Compound  Space group  Case  Method  Result
germanium monophosphide  -  free-standing 2D crystal  HSE  E_vac − E_CBM 4.09 eV
SrCaCu4O4  I-4m2  -  GGA-PBEsol  hole eff. mass (directional harmonic avg.) 0.617 m0; formation energy referenced to the I41/amd phases of SrCu2O2 and CaCu2O2 5.977 meV per atom